Simulation summary

formula, space group, system, functional, remark, result
In4AgCu3Te8, R3m, -, DFT-r2SCAN, -, heat of formation -0.32 eV atom⁻¹
YLi3As2, C2/m, "antimony substituting for arsenic (SbAs), 1/8 substitution", DFT-HSE06, -, calculated widest gap in the density of states around E_F 0.541 eV; calculated energy gap between occupied and unoccupied states 0.541 eV
RuTiBa2O6, Cmmm, -, PBEsol+DMFT, -, largest local d moment surviving at long times in the paramagnet 1.294 μ_B; largest instantaneous d-shell magnetic moment 1.886 μ_B
Au5Ag, P-62m, "(10-10) surface, 17.2 Å film", DFT-PBEsol, -, work function φ 5.06 eV
V2BaP2, I4/mmm, -, HSE12, -, N(E) within ~0.4 eV of E_F 0.401 states/eV per atom
MoW2TaP4, P3m1, "sulfur substituting for phosphorus (SP) (next to 3 Mo and 3 W), 1/16 substitution", DFT-r2SCAN, -, N(E) within ~0.4 eV of E_F 0.398 states/eV per atom
(11-20)-oriented SnNi2 surface, P63/mmc, 8.5 Å thick film, DFT-HSE06, -, work function φ 4.69 eV
(001)-oriented PtIr surface, I41/amd, 11.6 Å thick film, DFT (LDA), doubtful: it includes the strain energy of another functional's geometry, specific surface energy 3.33 J/m^2
TlAsF6, R-3, "(11-20) surface, 11.3 Å film", mTASK, -, E_vac − E_VBM 9.72 eV
GaCrV3Ta3, R3, -, DFT-r2SCAN, -, K_0 198 GPa
(001)-oriented Sn2In2Ag3 surface, C2/m, 9.6 Å thick film, r2SCAN+SOC, doubtful, N(E) within ~0.2 eV of E_F 0.368 states/eV per atom
Ga2Pd5YLa, P4/mmm, "neutral palladium self-interstitial (Pd_{i}), 36-atom simulation cell", v2-sregTM, -, N(E) within ~0.4 eV of E_F 0.470 states/eV per atom
GaZn2Ir4Ti, P4/mmm, "hafnium substituting for titanium (HfTi), 1/4 substitution", SOGGA, -, substitutional energy -0.05 eV
Y8Ge3PS4, R-3m, -, TM, -, N(E) within ~0.4 eV of E_F 0.222 states/eV per atom
wurtzite-stannite MgCu2SiSe4, -, "B substituting for Cu, 1 in 8", mBEEF, doubtful: it includes the strain energy of another functional's geometry, substitutional energy 3.49 eV
Ca3BaSr2N2Sb2, Fmmm, -, r2SCAN+D3(BJ)-ATM, -, "hole effective mass m_h* harmonically averaged over directions 0.266 m₀; energy of mixing ΔE_mix (reference states: SrCa2NSb and SrBa2NSb, both in space group P4/mmm) 26.40 meV/atom"
Al6GaScN8, Pm, "neutral aluminum-site vacancy (VAl) (site 5 of 6), vs. pure elements, 32 atoms/cell", SevenNet-l3i5+D3(BJ) (machine-learned potential), -, ΔE_f 9.75 eV
In3Se4, R-3m, "Sb substituting for In (6-fold site), 1 in 12", rVV10, -, N(E) within ~0.4 eV of E_F 0.280 states/eV per atom
NiCoIr2, I4/mmm, "zinc substituting for cobalt (ZnCo), doped with 11.1% zinc", PBEsol+DMFT, -, largest local d moment surviving at long times in the paramagnet 0.428 μ_B; largest instantaneous d-shell magnetic moment 1.541 μ_B
Cs2Ga3, I4/mmm, "(101) surface, 5.8 Å film", PET-MAD-S 1.6 (machine-learned potential), -, specific surface energy 0.17 J/m^2
Ga3AlP2As2, Cmm2, "neutral P-on-Ga antisite (site 2 of 2), 32-atom cell, from the pure elements", DFT-PBEsol, -, ΔE_f 2.47 eV
Ba3SSe2, P-3m1, "Br substituting for S, 1 in 4", DFT-r2SCAN, -, substitutional energy 0.72 eV
Al8LaMg3, P3, -, LDA+SOC, -, N(E) within ~0.4 eV of E_F 0.435 states/eV per atom
ScSb3Se4Te2, Cm, "2D form, layer count 1", r2SCAN+D3(BJ), -, calculated VBM–CBM gap 1.09 eV
Fe6ZrGe4, R-3m, "(0001) surface, 13.1 Å film", PET-OMat-S (machine-learned potential), not the ground state, specific surface energy 1.33 J/m^2
CeCs2IBr5, Cm, -, SevenNet-l3i5 (machine-learned potential), -, "ω_max(Γ) of the simulation cell 174.1 cm^-1; energy of mixing ΔE_mix (reference states: Cs2CeBr6 and Cs2CeI6, both in space group P-3m1) 5.299 meV/atom"
(110)-oriented MoHfSi4 surface, P4/mmm, 9.1 Å thick film, mBEEF, -, calculated VBM–CBM gap 0.00 eV
ZrS2IBr, P-1, "2D form, 2 ML", rev-vdW-DF2, -, E_vac − E_VBM 6.20 eV
InTi8, I4/mmm, -, DFT-PBEsol, without LO-TO splitting, highest phonon wavenumber at q = 0 (without LO–TO splitting) 261 cm^-1
Ni9CeSi2, I41/amd, "neutral nickel-site vacancy (VNi) (12-fold site), 24-atom simulation cell", DFT-r2SCAN, -, N(E) within ~0.4 eV of E_F 1.139 states/eV per atom
ThSiSe, I4/mmm, "nickel substituting for silicon (NiSi), 1/10 substitution", DFT-PBEsol, doubtful, substitutional energy 0.92 eV
Pd3Pt4Mn, C2/m, "iron substituting for palladium (FePd) (next to 4 Mn and 8 Pt), 1/12 substitution", PBEsol+DMFT, -, largest local d moment surviving at long times in the paramagnet 3.823 μ_B; largest instantaneous d-shell magnetic moment 3.948 μ_B